DFT results

Compound  System  Functional  Remark  Result
interstitial O near the interface of HfO2 on GaN(0001)  0.3 Å into the GaN from interface 1, the Ga face, (0001), of GaN against HfO2, bonded to 1 Ga + 1 N at charge 0, bonded to 1 Ga + 2 Hf at charge -2, Fermi level at the VBM of GaN, against O2 molecules  HISS  one site in one model; not checked against measurements  defect formation energy in charge state 0 0.36 eV
O* on Ir(111) in the presence of 2.5 adsorbed Me-amd per nm²  1.61 nm² cell, Me-amd: N,N'-dimethylacetamidinate  rev-vdW-DF2  this method missed its lab check on clean surfaces  E_f (vs. H₂O(g), H₂(g)) 0.40 eV
cyclo-[CCHCHCHCHCH] on Si-terminated Mo₅Si₃(110)  -  optB88-vdW//rev-vdW-DF2  the same calculation in rev-vdW-DF2 missed its lab check  E_f (vs. CH₄(g), H₂(g)) 5.94 eV
Ge_Al point defect close to the interface of amorphous Al₂O₃ on amorphous InGa₃Zn₂O₈  0.1 Å into the amorphous InGa3Zn2O8 from interface 1, at a site bonded to 5 O, Fermi level at the VBM of amorphous InGa3Zn2O8, against Ge and fcc Al  HSE06  one site in one model; a hybrid's energy for a metal is a doubtful reference; not checked against measurements  defect formation energy in charge state +1 0.90 eV
CH3NCH adsorbed on Al/Ru-terminated RuAl(110)  -  rev-vdW-DF2  this method missed its lab check  formation energy E_f with respect to gaseous CH₄, NH₃ and H₂ 1.28 eV
Rh(MeCp) adsorbed on Rh(100)  -  r2SCAN+rVV10//rev-vdW-DF2  the same calculation in rev-vdW-DF2 missed its lab check; a ligand is bound by another atom than usual; an adsorbate's ring lies on the surface, and has nearly left its metal  formation energy w.r.t. Rh(s) + CH₄(g) + H₂(g) 4.99 eV
V_O defect in the interface region of Al₂SiO₅ on GaN(0001)  2.6 Å into amorphous Al₂SiO₅ from interface 1 (Ga face, (0001), of GaN), site bonded to 2 Si, E_F at the GaN VBM, relative to O₂ molecules  r2SCAN  one site in one model; includes a wider rearrangement of the stack; not converged with the cell's size; a lower structure may be missing; not checked against measurements  defect formation energy in charge state +2 2.07 eV
Pt(CH3C(O)CHC(CH2)O)(acac) adsorbed on Pt(111)  acac: acetylacetonate  r2SCAN+rVV10//rev-vdW-DF2  the same calculation in rev-vdW-DF2 missed its lab check  formation energy (reference phases: Pt(s), CH₄(g), H₂O(g), H₂(g)) 10.58 eV
interstitial H in the near-interface region of the Al₂O₃/Al₀.₂₅Ga₀.₇₅N(0001) system  5.0 Å into the Al0.25Ga0.75N from interface 2, the N face, (000-1), of Al0.25Ga0.75N against Al2O3, bonded to 1 N at charge +1, bonded to 1 Al + 2 Ga at charge -1, Fermi level at the VBM of Al0.25Ga0.75N, against H2 molecules  HISS  one site in one model; not checked against measurements  defect formation energy in charge state +1 -1.37 eV; defect formation energy in charge state 0 3.11 eV; defect formation energy in charge state -1 5.59 eV
Al(iPr-amd)(CH3) adsorbed on Al-terminated NiAl(100)  iPr-amd: N,N'-diisopropylacetamidinate  RPBE//rev-vdW-DF2  the same calculation in rev-vdW-DF2 missed its lab check  formation energy (reference phases: Al(s), CH₄(g), NH₃(g), H₂(g)) 7.83 eV
NH2 adsorbed on Mo(110) precovered with 6.2 I per nm²  1.12 nm² cell  RPBE//rev-vdW-DF2  the same calculation in rev-vdW-DF2 missed its lab check on clean surfaces  E_f (vs. NH₃(g), H₂(g)) -0.17 eV; change in E_ads with respect to the pristine surface (positive = less strongly bound) 0.56 eV
C-for-Si substitution in the near-interface region of SiO₂ on polar-oriented 4H-SiC  5.2 Å into the amorphous SiO2 from interface 2, the C face, (000-1), of 4H-SiC against SiO2, at a site bonded to 4 O, Fermi level at the VBM of 4H-SiC, against graphite and Si  HISS  one site in one model; not checked against measurements  defect formation energy in charge state +1 8.03 eV; defect formation energy in charge state 0 8.09 eV; defect formation energy in charge state -1 13.99 eV